Simulation summary

We ran PBEsol on r2SCAN geometries on W-site K in amorphous WSi2 (mean of the per-site values) (remark: not checked against measurements; a learned potential made the glass; some hops differ from the host atom's; only 1 site gave a value; sites were chosen for an easy hop of the host's atom) and found that its excess activation energy of vacancy-mediated hopping over W's own (hop barrier difference less vacancy binding) is -3.53 eV.